CsIBr2 (Pnma): theory against experiment

Density: calculated: r2SCAN+rVV10 4.41 g/cm³ | expt.: 4.25 g/cm³; 4.2 g/cm³ (orthorhombic)